DFT results

the reaction SiH2Cl2* → SiHCl2* + H* on Co/Si-terminated CoSi(100) precovered with 1.3 iPr-amd per nm², 1.56 nm² cell, iPr-amd: N,N'-diisopropylacetamidinate | rev-vdW-DF2 (remark: this method missed its lab check on clean surfaces' barriers; the clean surface's value is doubtful; the clean surface's cell may differ in width) | ΔΔE_TS (covered − clean, each vs. gas phase): -0.16 eV
SiH₃Cl* → SiH₃* + Cl* on CoSi₂(111), Si-terminated, 1.3 iPr-amd nm⁻² precoverage, 1.49 nm² cell, iPr-amd: N,N'-diisopropylacetamidinate | optB88-vdW//rev-vdW-DF2 (remark: the same calculation in rev-vdW-DF2 missed its lab check on clean surfaces' barriers; the clean surface's cell may differ in width; it binds differently on the clean surface) | ΔΔE_TS (covered − clean, each vs. gas phase): -0.04 eV